Computed values

Formula & Space group & Method & Remark & Result \\
\hline
Ba(BrO3)Br & Cmc21 & r²SCAN & - & atomic volume 23 Å3/atom \\
Cd4Zn & P-3m1 & r2SCAN+rVV10 & - & magnetic moment per atom 0.0 Bohr magnetons per atom \\
L21 TmPd2In (110) & - & r²SCAN & - & surface energy γ 1.2 J m-2 \\
CdGaI3 (0001) & P-31m & r2SCAN+rVV10 & - & surface energy γ 0.0 J m-2 \\
PtRhF5 & P2/c & r²SCAN & - & volumetric mass density 7.04 g/cm^3; E_hull (compound itself excluded from the hull) 44 meV atom⁻¹; cohesive energy (E_coh) 3.72 eV/atom \\
VReO6 & C2 & r2SCAN+rVV10 & - & ΔHf -2.0 eV/atom \\
Tl2MgS2 & Ibam & r2SCAN+rVV10 & - & volumetric mass density 6.19 g/cm^3; cohesive energy (E_coh) 3.35 eV/atom \\
tantalum oxide trifluoride & Cmcm & r2SCAN+rVV10 & - & volumetric mass density 6.60 g/cm^3; E_hull (compound itself excluded from the hull) -45 meV atom⁻¹; cohesive energy (E_coh) 6.21 eV/atom \\
CuGaSe2-based alloy (CuGaS2 fraction: 40%, dopant: Zn, doping level: 10^20.55/cm³, growth temp.: 950 °C, anion share: 1, Cu share: 1) & - & HSE (33% exact exchange) defect energies in mass action & in holes, at the solubility limit & log10 of the maximum achievable doping in cm⁻³ 19.86 \\
NaMgVO4 & Pnma & r²SCAN & - & atomic volume 12 Å3/atom \\
SrCa2Bi2 & P-3m1 & HSE & - & calculated Eg^dir 1.40 eV \\
PbAsO3Cl & R-3 & a calculation of effective masses (r2SCAN on HSE06+D3's structure, without spin-orbit coupling) & - & mh* along the lightest direction 1.61 m0; hole effective mass in the heaviest direction 2.50 m0; vertical energy spacing from the valence band edge to the next band below 0.51 eV; minimum energy separation to the next conduction band for states near the CBM 1.06 eV; minimum splitting between the top two valence bands near the VBM 0.26 eV \\